formula & symmetry & case & method & result \\
\hline
rhombohedral LuHfC2 & R-3m & - & r2SCAN & energy of formation -0.69 eV/atom \\
CdBe4Te5 & P-4m2 & temperature: 300 & r2SCAN+rVV10 & lattice thermal conductivity in its best direction at 300 K by the Boltzmann equation in r2SCAN 14.17 W/(m K); mean lattice thermal conductivity with one isotope of each element at 300 K by the Boltzmann equation in r2SCAN 12.28 W/(m K); share of the heat-carrying phonons' scattering that is by four-phonon collisions at 300 K by the Boltzmann equation in r2SCAN 10.0 %; free path beyond which half of the heat is carried at 300 K by the Boltzmann equation in r2SCAN 56.2 nm; lattice thermal conductivity along a at 300 K by the Boltzmann equation in r2SCAN 14.17 W/(m K); lattice thermal conductivity along b at 300 K by the Boltzmann equation in r2SCAN 14.17 W/(m K) \\